Computed values

crystal & space group & case & functional & energy relative to the unstrained cell [meV/atom] & mean in-plane stress, positive in tension [GPa] \\
\hline
PtNiGeSi & Pmn2$_{1}$, No. 31 & under biaxial strain of +0.75% in the (100) plane & MACE-MPA-0 (machine-learned potential) & 0.649 & 0.953 \\